Calculated properties

Sr4SnTe5 (I4/mmm, no. 139), uniaxial strain ε = +1.5% along [001]
functional: WC
ΔE vs. the undeformed cell: 2.265 meV atom⁻¹
tension-positive uniaxial stress: 1.312 GPa